Simulation summary

* Pd4Al (P213): r²SCAN volume 14.7 Å³ per atom